formula	space group	method	remark	result
LaIn3S6	P21/m	r2SCAN meta-GGA	-	calculated smallest direct gap 1.52 eV
Ca3TeO6	R-3	DFT (PBEsol)	-	calculated smallest direct gap 3.95 eV
S1 Si1	Cmc2₁, orthorhombic	HSE06 hybrid DFT	-	calculated smallest direct gap 0.90 eV
Au2 Ge1 S1 Se2	Cmc2₁, orthorhombic	HSE06+D3	-	calculated smallest direct gap 0.62 eV; calculated band gap including spin-orbit coupling 0.31 eV; mass per unit volume 7.97 g cm⁻³; ΔE vs. competing phases 153 meV per atom
Cd1 Hg3 S4	I-42m, tetragonal	HSE06+D3	-	calculated smallest direct gap 0.86 eV; calculated band gap including spin-orbit coupling 0.83 eV; mass per unit volume 7.05 g cm⁻³; ΔE vs. competing phases 8 meV per atom
Al2 Se1 Te2	Imm2, orthorhombic	HSE06 hybrid DFT	-	calculated smallest direct gap 2.70 eV; calculated band gap including spin-orbit coupling 2.58 eV
Sc6SeO12	R-3	HSE06 hybrid DFT	-	calculated smallest direct gap 4.55 eV
Np1 O12 Sm6	R-3, rhombohedral	HSE06 hybrid DFT	4f levels left out	calculated smallest direct gap 3.73 eV